Computed values

formula & symmetry & case & method & remark & result \\
\hline
HfTi4Te10 & P-3m1 & - & PET-MAD-S 1.6 (machine-learned potential) & doubtful: it includes the strain energy of another functional's geometry & formation energy -0.9 eV per atom \\
AuPd$_4$Fe & Pmmm & spins up-up-down-down & hybrid DFT (HSE06) & - & magnetic moment 0.0 μB per atom \\
AlGaZnS$_4$ & I-4 & - & DFT (r2SCAN) & - & electron effective mass 0.28 electron masses \\
Cd$_4$Rh$_2$Mn & P4/mmm & - & DFT (PBEsol) & - & elastic Debye temperature 229.8 K \\